Relaxed structures from a DFT study of interstitial O near the interface of SiO2 on the polar faces of GaN

They can include metastable forms and reference structures, such as a clean host or a free molecule. Learned potentials proposed many of the starting structures, and made any amorphous part.

A periodic cell (Ga158H12N150O147Si66, charge +1, net moment 1 μB), relaxed in HSE06:
533
Lattice="11.0371 11.4701 0 -11.9201 11.4701 0 0.483 -0.349 25.1699" pbc="T T T"
N -9.168 8.862 0.442
N 2.313 8.855 0.44
N -3.014 7.212 0.509
N -3.453 18.689 0.505
N -6.881 11.126 0.614
N 4.603 11.123 0.605
N -2.089 4.196 0.704
N 3.23 5.743 0.718
N 0.128 6.488 0.721
N -6.063 8.022 0.693
N 5.417 8.023 0.683
N -2.529 15.66 0.713
N 5.812 16.362 0.746
N 2.789 17.214 0.715
N -0.31 17.965 0.711
N -0.76 9.566 0.825
N 7.729 10.37 0.847
N 1.46 11.934 0.847
N 0.584 14.942 0.84
N -5.667 16.362 0.751
N -1.201 21.053 0.821
N -1.157 1.203 0.909
N 1.019 3.48 0.857
N -3.754 10.36 0.854
N -10.021 11.945 0.855
N -1.596 12.658 0.903
N -4.724 13.4 0.895
N 6.764 13.409 0.899
N -7.807 14.202 0.968
N 3.68 14.197 0.963
Ga -7.399 9.359 1.219
Ga 4.079 9.359 1.216
Ga -3.903 16.919 1.238
Ga -1.651 19.225 1.232
Ga -3.459 5.442 1.263
Ga 1.887 7.071 1.265
Ga -1.218 7.739 1.252
Ga -4.274 8.552 1.323
Ga 7.198 8.569 1.307
Ga -10.441 10.104 1.315
Ga 1.038 10.092 1.311
Ga 3.288 12.36 1.347
Ga -0.771 16.221 1.328
Ga 1.451 18.547 1.258
Ga -2.494 2.445 1.436
Ga 2.77 4.008 1.441
Ga -0.349 4.749 1.365
Ga 4.999 6.219 1.363
Ga -5.159 11.587 1.388
Ga 6.322 11.599 1.382
Ga -8.196 12.365 1.36
Ga -2.941 13.89 1.404
Ga 2.338 15.473 1.426
Ga 4.564 17.683 1.368
Ga 0.57 1.716 1.501
Ga -2.015 10.886 1.485
Ga 9.463 10.905 1.49
Ga 0.134 13.175 1.484
Ga -6.04 14.662 1.514
Ga 5.447 14.667 1.521
N -1.223 7.777 3.241
N -7.384 9.327 3.221
N 4.097 9.325 3.22
N 1.46 18.525 3.247
N -1.653 19.263 3.224
N -0.326 4.729 3.322
N -3.416 5.504 3.254
N -6.49 6.266 3.31
N 4.989 6.27 3.305
N 1.905 7.052 3.25
N -4.286 8.542 3.277
N 7.186 8.557 3.26
N -10.45 10.082 3.28
N 1.028 10.072 3.275
N -5.164 11.598 3.35
N 6.313 11.605 3.341
N -8.235 12.373 3.34
N 3.244 12.366 3.328
N -0.747 16.201 3.302
N -3.846 16.976 3.267
N 0.59 1.688 3.421
N -2.52 2.448 3.388
N 2.776 3.987 3.375
N -2.055 10.841 3.41
N 9.425 10.857 3.414
N 0.152 13.149 3.406
N -2.964 13.894 3.376
N -6.047 14.667 3.429
N 5.433 14.672 3.434
N 2.337 15.455 3.36
Ga -2.513 15.69 3.804
Ga 0.125 6.527 3.901
Ga -2.968 7.266 3.932
Ga -6.062 8.057 3.918
Ga 5.417 8.061 3.92
Ga -9.126 8.826 3.925
Ga 2.355 8.82 3.927
Ga -0.727 9.536 3.937
Ga -5.62 16.473 3.945
Ga 2.78 17.249 3.94
Ga -0.316 18.009 3.883
Ga -3.402 18.779 3.881
Ga -1.17 21.028 3.942
Ga -1.184 1.183 4.022
Ga 1.006 3.483 3.998
Ga -2.099 4.25 3.96
Ga -5.159 5.008 3.974
Ga 3.22 5.78 3.951
Ga -3.839 10.317 3.965
Ga 7.64 10.336 3.96
Ga -6.933 11.086 3.959
Ga 4.551 11.086 3.955
Ga 1.482 11.845 3.954
Ga -10.003 11.859 3.965
Ga -1.613 12.626 3.998
Ga -4.735 13.375 3.999
Ga 6.756 13.383 4.003
Ga -7.831 14.16 4.01
Ga 3.654 14.153 3.992
Ga 0.581 14.937 3.974
O -2.47 15.641 5.792
N -3.402 18.799 5.841
N 1.009 3.468 5.929
N -2.104 4.253 5.911
N -5.175 5.012 5.92
N 3.248 5.766 5.899
N 0.135 6.52 5.872
N -2.972 7.282 5.895
N -6.055 8.056 5.89
N 5.434 8.051 5.899
N -9.132 8.829 5.889
N 2.359 8.826 5.89
N -0.72 9.547 5.89
N -3.841 10.329 5.923
N 7.641 10.343 5.915
N -6.931 11.095 5.923
N 4.553 11.089 5.92
N 1.465 11.843 5.909
N -10.016 11.86 5.918
N -1.61 12.616 5.945
N -4.74 13.405 5.942
N 6.738 13.398 5.937
N 3.645 14.161 5.942
N 0.568 14.916 5.906
N -5.585 16.483 5.896
N 2.781 17.236 5.888
N -0.337 17.987 5.868
N -1.169 21.033 5.899
N -1.186 1.172 5.968
N -7.817 14.179 5.965
Ga -3.81 17.02 6.345
Ga -0.326 4.733 6.528
Ga 1.911 7.037 6.502
Ga -1.204 7.782 6.531
Ga -2.054 10.79 6.536
Ga 9.418 10.833 6.544
Ga 3.219 12.36 6.549
Ga -2.98 13.809 6.54
Ga 8.502 13.931 6.534
Ga 5.424 14.696 6.547
Ga 2.332 15.459 6.544
Ga -0.678 16.209 6.533
Ga 1.465 18.514 6.5
Ga -1.655 19.279 6.543
Ga 0.601 1.68 6.564
Ga 2.759 4 6.564
Ga -3.425 5.514 6.586
Ga 4.998 6.277 6.589
Ga -4.292 8.546 6.564
Ga 7.18 8.584 6.568
Ga -7.368 9.313 6.569
Ga 4.115 9.315 6.574
Ga 1.023 10.073 6.57
Ga -5.169 11.595 6.569
Ga 6.316 11.617 6.561
Ga -8.262 12.374 6.556
Ga 0.174 13.125 6.561
Ga -6.043 14.717 6.584
Ga 4.542 17.748 6.564
Ga 0.578 21.561 6.57
N -3.508 16.591 8.122
N 1.902 7.051 8.428
N -2.961 13.768 8.438
N -0.71 16.136 8.448
N 1.457 18.508 8.425
N 0.611 1.669 8.52
N 2.717 4.008 8.506
N -0.339 4.708 8.471
N -3.453 5.511 8.549
N -1.224 7.78 8.483
N -4.291 8.553 8.527
N 7.148 8.684 8.526
N -7.363 9.311 8.541
N 4.117 9.323 8.548
N 1.013 10.083 8.545
N -2.037 10.75 8.483
N 9.433 10.824 8.495
N -5.163 11.606 8.522
N 6.307 11.657 8.515
N -8.278 12.369 8.506
N 3.205 12.371 8.499
N 0.182 13.113 8.514
N 8.481 13.931 8.46
N -6.071 14.719 8.534
N 5.405 14.715 8.492
N 2.301 15.472 8.481
N 4.535 17.747 8.525
N -1.692 19.278 8.497
N 0.572 21.563 8.544
N 4.93 6.285 8.553
Ga 0.144 6.511 9.001
Ga -1.606 12.542 9.02
Ga 9.831 12.657 9.012
N -4.228 17.31 8.985
Ga -0.318 17.981 9
Ga -2.11 4.226 9.124
Ga 2.329 8.793 9.14
Ga -6.94 11.124 9.123
Ga 4.548 11.138 9.123
Ga -4.76 13.411 9.145
Ga 6.721 13.448 9.129
Ga -7.88 14.186 9.077
Ga 3.626 14.193 9.056
Ga -2.392 15.457 9.116
Ga 1.881 20.259 9.133
Ga 0.972 3.457 9.19
Ga 3.162 5.784 9.189
Ga -2.975 7.281 9.194
Ga -6.026 8.025 9.199
Ga 5.449 8.037 9.212
Ga -0.723 9.508 9.21
Ga -3.809 10.33 9.161
Ga 7.655 10.428 9.175
Ga 1.483 11.846 9.228
Ga -10.016 11.866 9.226
Ga 0.593 14.892 9.188
Ga 5.815 16.465 9.234
Ga 2.764 17.242 9.166
Ga -1.169 21.032 9.211
Ga -3.449 19.002 9.296
Ga -5.867 16.435 9.433
N 0.211 6.518 10.865
N -1.684 12.639 10.889
N 9.788 12.66 10.886
N 3.541 14.23 10.937
N -0.241 17.986 10.857
N -7.938 14.218 10.959
N -2.568 15.654 11.013
N -2.129 4.212 11.06
N 3.207 5.769 11.114
N 2.369 8.801 11.087
N -3.74 10.365 11.106
N 7.732 10.392 11.125
N -6.952 11.144 11.104
N 4.534 11.155 11.106
N -4.805 13.427 11.088
N 6.677 13.442 11.075
N 2.774 17.236 11.087
N 1.922 20.268 11.078
N 0.891 3.429 11.213
N -2.978 7.271 11.17
N 5.477 8.05 11.238
N -6.003 8.051 11.217
N -0.69 9.476 11.247
N 0.452 14.889 11.197
N 5.765 16.433 11.245
N -3.409 18.804 11.246
N -1.13 20.964 11.248
N -10 11.874 11.277
N 1.49 11.871 11.279
N -5.783 16.402 11.388
Ga -7.361 9.334 11.464
Ga 4.122 9.345 11.467
Ga -0.384 4.842 11.606
Ga -0.825 16.305 11.593
Ga 0.427 1.574 11.703
Ga -1.141 7.588 11.673
Ga -1.942 10.894 11.681
Ga 9.535 10.918 11.679
Ga -5.126 11.62 11.691
Ga 6.35 11.652 11.71
Ga -8.188 12.505 11.734
Ga 3.305 12.522 11.735
Ga -0.007 13.03 11.703
Ga -3.005 13.872 11.665
Ga 8.477 13.893 11.656
Ga 5.27 14.599 11.72
Ga -3.923 16.929 11.696
Ga -1.564 19.072 11.7
Ga 2.708 3.995 11.795
Ga -3.468 5.452 11.766
Ga 1.874 7.005 11.787
Ga -6.223 14.559 11.803
Ga 2.272 15.469 11.781
Ga 1.442 18.468 11.766
Ga -4.217 8.618 11.878
Ga 7.245 8.654 11.93
Ga 1.093 10.03 11.922
Ga 0.652 21.506 11.916
Ga 4.869 6.284 12.03
Ga 4.461 17.739 11.953
O -1.287 17.483 13.049
O -0.865 6.048 13.054
O -0.955 11.798 13.176
O 10.516 11.817 13.176
O -7.073 13.496 13.231
O 4.42 13.534 13.198
H 2.733 3.935 13.325
H 1.656 6.961 13.301
H 2.273 15.411 13.309
H 1.206 18.418 13.278
O -5.27 11.329 13.435
O -2.958 13.466 13.422
O 8.508 13.481 13.418
O 6.197 11.354 13.452
O -3.726 16.733 13.489
O -3.302 5.307 13.553
O -4.088 8.957 13.665
O 7.362 8.98 13.71
O -9.994 9.779 13.657
O 1.471 9.771 13.664
O 4.75 6.452 13.837
O 4.327 17.849 13.775
Si -1.888 5.585 14.247
Si -2.086 12.398 14.248
Si 9.383 12.419 14.246
Si -2.338 17.025 14.22
Si -4.409 10.373 14.392
Si 7.058 10.406 14.418
O -2.978 11.125 14.727
O 8.496 11.148 14.736
Si -6.993 13.882 14.835
Si 4.489 13.906 14.805
O -5.895 15.094 14.887
O 5.598 15.106 14.879
O 2.703 19.543 14.91
O -1.345 4.263 14.972
O 3.069 8.066 15.007
Si -9.1 9.492 14.95
Si 2.353 9.51 14.97
O -7.933 10.629 14.98
O 3.549 10.618 14.96
O -1.809 15.713 14.971
Si 3.472 18.138 15.115
Si 3.882 6.686 15.176
O -2.345 18.287 15.235
O 2.802 5.47 15.34
O -1.879 6.832 15.276
O -8.442 14.368 15.349
O 3.037 14.396 15.311
O 2.353 16.959 15.313
O -0.899 1.694 15.46
O -1.333 13.148 15.46
O 0.962 3.508 15.711
O -5.373 10.251 15.699
O 6.101 10.29 15.729
O 4.938 12.68 15.74
O 0.515 14.987 15.683
O -6.51 12.662 15.758
Si -0.603 3.214 15.946
Si -1.046 14.674 15.937
Si 2.027 15.5 15.926
Si 2.474 4.014 15.956
O -4.118 5.827 16.034
Si -6.742 11.071 15.989
Si 4.715 11.092 15.985
O -4.582 17.301 16.004
Si -5.17 15.778 16.171
Si 6.32 15.774 16.17
O 1.49 9.659 16.31
O 1.072 21.033 16.298
Si -2.975 6.932 16.448
Si -3.429 18.398 16.416
O -6.705 6.769 16.526
O 4.749 6.784 16.581
O -3.31 8.505 16.684
O 8.175 8.505 16.658
O -4.04 14.768 16.712
O 7.442 14.753 16.71
O -1.014 9.87 16.862
O -1.435 21.318 16.857
O -6.316 15.91 17.31
O 5.168 15.905 17.304
O -1.154 3.344 17.479
O 2.622 4.104 17.537
Si -2.483 9.642 17.507
Si 0.458 9.613 17.519
Si 9.009 9.63 17.491
O -7.229 10.791 17.502
O 4.21 10.812 17.492
O -1.591 14.805 17.471
O 2.17 15.58 17.509
Si 0.038 21.051 17.509
O -3.404 10.956 17.698
O 8.106 10.956 17.685
Si 4.816 17.397 17.848
O -2.828 17.907 17.835
Si 5.252 5.923 17.881
O -2.376 6.447 17.868
Si -3.118 14.664 18.049
Si -2.682 3.191 18.053
O 0.526 8.175 18.286
O 0.084 19.629 18.303
O -10.589 10.786 18.527
O 0.851 10.805 18.557
O -4.89 6.421 18.681
O 6.594 6.416 18.692
O -3.365 13.28 18.823
O 8.112 13.275 18.825
Si 2.731 4.855 18.942
Si 2.297 16.326 18.915
O 3.608 17.283 18.908
O 4.058 5.792 18.955
O -2.101 9.209 19.026
O 9.364 9.18 19.011
Si -7.051 11.288 19.031
Si 4.425 11.283 19.024
Si -3.928 11.782 19.005
Si 7.557 11.771 18.989
Si -3.791 17.427 19.05
O -3.146 4.348 19.097
Si -3.361 5.956 19.061
O 5.969 11.724 19.142
O -3.571 15.82 19.099
O 1.446 5.803 19.202
O -5.514 11.745 19.177
O 1.006 17.257 19.203
O -7.944 12.621 19.276
O 3.541 12.617 19.294
Si 0.977 7.304 19.581
Si 0.55 18.758 19.59
O 2.865 3.641 19.977
O -7.466 10.045 20.011
O 4.018 10.036 20.003
O 2.457 15.116 19.951
Si -10.74 11.311 20.059
Si 0.734 11.332 20.088
O 2.251 8.043 20.238
O 1.833 19.492 20.237
O 1.642 1.373 20.298
O -3.335 11.087 20.349
O 8.138 11.067 20.335
O 1.198 12.867 20.308
Si -8.807 13.555 20.291
Si 2.678 13.562 20.294
Si -2.057 10.11 20.378
Si 9.419 10.094 20.354
O -3.312 18.086 20.434
O -2.894 6.614 20.45
O -0.793 11.1 20.54
O 10.681 11.09 20.479
O -0.267 7.148 20.63
O -0.686 18.605 20.649
Si -8.618 9.357 20.933
Si 2.862 9.367 20.934
O -9.823 10.426 21.044
O 1.679 10.459 21.057
Si -1.726 7.364 21.284
Si -2.152 18.831 21.281
O -2.029 8.944 21.481
O -2.451 20.412 21.471
O -7.958 13.653 21.661
O 3.516 13.666 21.671
O -6.559 11.517 22.346
O 4.923 11.523 22.337
O -8.233 8.924 22.459
O 3.247 8.921 22.456
O -1.828 6.756 22.81
Si -7.083 12.953 22.802
Si 4.396 12.956 22.802
O -2.268 18.224 22.807
O -5.748 8.965 23.42
O 5.735 8.964 23.409
O 4.94 4.497 23.501
O -0.411 4.604 23.547
O 1.142 7.643 23.521
O 4.499 15.971 23.496
O 0.694 19.127 23.522
O -1.685 2.241 23.623
O -3.103 4.427 23.647
O 2.343 5.039 23.567
O -5.875 13.723 23.569
O -2.12 13.704 23.634
O 5.599 13.726 23.575
O -0.849 16.072 23.559
O 1.903 16.517 23.56
O 1.132 1.189 23.748
O -4.504 6.566 23.66
O 6.981 6.57 23.654
O 0.692 12.647 23.741
O -3.543 15.888 23.655
O 4.279 6.921 23.809
O -3.165 8.632 23.846
O 8.324 8.643 23.839
Si 2.31 8.694 23.777
O -1.566 10.644 23.84
Ga -5.87 10.704 23.783
Ga 5.613 10.704 23.773
O 9.919 10.659 23.838
O -4.125 11.224 23.826
O 7.355 11.228 23.815
O 3.836 18.397 23.814
Si 1.866 20.175 23.779
Ga 0.781 5.895 23.928
Si -2.948 7.046 23.937
O -9.806 10.207 23.882
O 1.667 10.193 23.879
O 3.268 12.504 23.95
Ga 0.343 17.377 23.914
Si -3.387 18.529 23.93
Si -1.676 3.778 24.05
O -8.211 12.516 23.953
Ga -5.308 15.479 23.957
Ga 6.173 15.485 23.96
Ga -0.613 0.901 24.101
Si 3.789 5.39 24.09
Si -5.736 7.564 24.092
Si 5.742 7.564 24.083
Ga -1.052 12.351 24.09
Si -2.114 15.242 24.05
Si 3.35 16.864 24.086
Si 8.455 10.177 24.249
Si -3.032 10.164 24.255
Si 1.889 11.741 24.258
Si -9.592 11.755 24.265
H 1.514 3.076 25.005
H -0.331 9.335 24.98
H -4.278 13.008 25.041
H 7.22 13.026 25.045
H 1.084 14.533 24.988
H -0.772 20.834 24.977
H -7.255 13.866 25.124
H 4.249 13.864 25.119
